Calculated properties

Task: estimate the r2SCAN result for FeRhAl2 in P4/mmm, No. 123 (remark: without LO-TO splitting).
Answer: maximum zone-center phonon frequency (no LO-TO splitting) 386 cm⁻¹

Q: What does HSE06 give for In2CN2O2 in P63/mmc, No. 194?
A: The calculated electronic band gap is 3.31 eV.

Q: What does PBEsol give for ordered MoSn0.5Ge0.5 in R3m, No. 160?
A: The volume per atom is 16.8 Å^3/atom.

Task: estimate the r2SCAN result for LaYO3 in Imma.
Answer: bulk modulus B0 136 GPa